Computed values

MgHf2Ti3N6 (C2/m) was studied in r²SCAN, where its volume-specific absorption cross-section σ_abs/V of a small sphere in H₂O (400–700 nm) equals 33 μm²/μm³ and its volume-specific absorption cross-section σ_abs/V of a small sphere in H₂O (700–1350 nm) equals 6.4 μm²/μm³. Zr2GeSiSe2 (#115) was studied in r²SCAN, where its volume-specific absorption cross-section σ_abs/V of a small sphere in H₂O (400–700 nm) equals 10 μm²/μm³ and its volume-specific absorption cross-section σ_abs/V of a small sphere in H₂O (700–1350 nm) equals 6.1 μm²/μm³. Within r²SCAN, AuRh3Zr2 (#164) is found to have a volume-specific absorption cross-section σ_abs/V of a small sphere in H₂O (400–700 nm) of 11 μm²/μm³ and a volume-specific absorption cross-section σ_abs/V of a small sphere in H₂O (700–1350 nm) of 4.6 μm²/μm³. Within r²SCAN, SnAgGe2Se4 (#42) is found to have a volume-specific absorption cross-section σ_abs/V of a small sphere in H₂O (400–700 nm) of 9.6 μm²/μm³ and a volume-specific absorption cross-section σ_abs/V of a small sphere in H₂O (700–1350 nm) of 4.1 μm²/μm³. Within r²SCAN, IrCa2Ge2 (#12) is found to have a volume-specific absorption cross-section σ_abs/V of a small sphere in H₂O (400–700 nm) of 15 μm²/μm³ and a volume-specific absorption cross-section σ_abs/V of a small sphere in H₂O (700–1350 nm) of 6.8 μm²/μm³. CaMgPt2Ga (I-4m2) was studied in r²SCAN, where its volume-specific absorption cross-section σ_abs/V of a small sphere in H₂O (400–700 nm) equals 23 μm²/μm³ and its volume-specific absorption cross-section σ_abs/V of a small sphere in H₂O (700–1350 nm) equals 6.6 μm²/μm³. Fe15Mn (#221) was studied in r²SCAN, where its volume-specific absorption cross-section σ_abs/V of a small sphere in H₂O (400–700 nm) equals 15 μm²/μm³ and its volume-specific absorption cross-section σ_abs/V of a small sphere in H₂O (700–1350 nm) equals 4.0 μm²/μm³. Within r²SCAN, SnIn3Zn4Ba2 (#115) is found to have a volume-specific absorption cross-section σ_abs/V of a small sphere in H₂O (400–700 nm) of 15 μm²/μm³ and a volume-specific absorption cross-section σ_abs/V of a small sphere in H₂O (700–1350 nm) of 6.7 μm²/μm³.